Computed values

tetragonal MoRu2Ni in P4/mmm; r2SCAN; DOS within ~0.4 eV of E_F: 0.768 states/eV per atom
tetragonal VNi6In in P4/mmm; MS-PBEl (remark: doubtful: the average over energy may be far from the value at the Fermi level itself, and can even change the other way); DOS within ~0.4 eV of E_F: 0.673 states/eV per atom
trigonal Ba3Fe2InO9 in P-3m1, copper substitutional on iron, 1 in every 4 substituted; r2SCAN; DOS within ~0.4 eV of E_F: 0.329 states/eV per atom; largest single-site spin moment (m_max): 2.791 μ_B
Co2AlSi2 in P-3m1, As substituting for Co, 5.56% As; r2SCAN+rVV10; DOS within ~0.4 eV of E_F: 0.226 states/eV per atom
Heusler MnFe2Al in Fm-3m, Pt substituting for Al, 25% Pt; r2SCAN (remark: not the ground state); DOS within ~0.4 eV of E_F: 0.776 states/eV per atom; spin polarization ratio near the Fermi energy: -41.96 %; total spin moment per cell: 31.51 μ_B; largest single-site spin moment (m_max): 2.892 μ_B
monoclinic IrPt2Al4 in C2/m; PBEsol; DOS within ~0.4 eV of E_F: 0.151 states/eV per atom
trigonal TiTaNb2Co8 in P3m1, iron substitutional on cobalt (site 4 of 4), 1 in every 24 substituted; PBEsol; DOS within ~0.4 eV of E_F: 1.413 states/eV per atom; spin polarization ratio near the Fermi energy: -6.98 %; total spin moment per cell: 10.18 μ_B; largest single-site spin moment (m_max): 1.295 μ_B
trigonal PtNiCuAl3 in P3m1, neutral platinum monovacancy, simulation box of 36 atoms; PBEsol; DOS within ~0.4 eV of E_F: 0.274 states/eV per atom
tetragonal Ti4TaN4 in I4/m, hafnium substitutional on titanium, 1 in every 16 substituted; PBEsol; DOS within ~0.4 eV of E_F: 0.420 states/eV per atom
CuRhGe in P-62m, Sn substituting for Ge (next to 6 Cu and 3 Rh), 1 in 9; PBEsol; DOS within ~0.4 eV of E_F: 0.320 states/eV per atom
tetragonal Yb4Ni8Sn3Pb in P4/mmm; HSE06 (remark: doubtful); DOS within ~0.4 eV of E_F: 0.489 states/eV per atom
Sn5Ge5Si2 in Cm; HSE06; DOS within ~0.4 eV of E_F: 0.033 states/eV per atom
tetragonal LaCu3Ga4 in P4/mmm, neutral antisite copper on the gallium sublattice, simulation box of 32 atoms; r2SCAN+rVV10+SOC; DOS within ~0.4 eV of E_F: 0.423 states/eV per atom
rhombohedral Zr2V3Cr in R-3m, niobium substitutional on vanadium, 1 in every 12 substituted; r2SCAN; DOS within ~0.4 eV of E_F: 1.330 states/eV per atom
hexagonal Nb3S4 in P63/m, boron substitutional on sulfur (6-fold site), 1 in every 16 substituted; HSEsol; DOS within ~0.4 eV of E_F: 0.303 states/eV per atom
A15 W3Si, germanium substitutional on silicon, x_Ge = 25%; PBEsol; DOS within ~0.4 eV of E_F: 0.428 states/eV per atom